First-principles data

- tetragonal P4mm BaTiO3(001) ferroelectric capacitor with Ir(001) electrodes under short-circuit boundary conditions, 17 cation planes thick, ending in BaO, fcc Ir strained to fit the film, abrupt single-domain model, at the interface that the polarization points toward: r2SCAN+rVV10 (remark: not checked against measurements) surface density of contacts between the film's Ba and the electrode's Ir 31.8 per nm², shortest Ba(film)–Ir(electrode) distance 3.25 Å, mean separation of film Ba and electrode Ir atoms in contact across the interface 4.06 Å
- methylated amorphous SiO2 as a model for SiOCH, with 2.8 Si–CH3 nm⁻² and 1.4 OH nm⁻², reaction EtSH → SEt* + H* (by S-H scission, opening one of the surface's Si-O bonds; EtSH = ethanethiol), simulation cell cross-section 1.45 nm²: HSE06-D3(BJ)//r2SCAN+rVV10 (remark: r2SCAN+rVV10 missed its lab check on barriers; one patch of a glass that a learned potential made; the slab may have a lower form) ETS − EIS, with the adsorbed state as initial state (IS) 1.51 eV, transition-state level, with the zero of energy at the separated reactants 0.80 eV
- clean Ru(0001), reaction Ru(tmm)(CO)3 → C7H5O3Ru* + H* (by C-H scission; Ru(tmm)(CO)3 = tricarbonyl(trimethylenemethane)ruthenium) at a full inhibitor layer of methanesulfonic acid (bound by MeSO3H → CH3SO3* + ½ H2; 5.7 per nm²), less one molecule per cell,, 1.57 nm² slab cell, gas phase at 10 Pa: transition-state theory on optB88-vdW//r2SCAN+rVV10 (remark: not checked against measurements; the inhibitors move aside, over an unknown barrier; with estimated vibrations) log k (base 10, k in s⁻¹) for the surface reaction from the adsorbed state at 250 °C -9.9
- otherwise clean Si(001)-2×1, with its top two layers of Ge, reaction Cl* + H* → HCl(g) (recombinative desorption) at neighbouring atoms of two dimers in one row (Ge-Cl and Ge-H), periodic surface cell, 2.36 nm²: rev-vdW-DF2//r2SCAN+rVV10 (remark: r2SCAN+rVV10 missed its lab check on barriers; a state with two lone dangling bonds may have a lower, spin-polarized form) barrier height 1.05 eV, overall energy barrier including desorption (largest rise from any state to a later one) 1.41 eV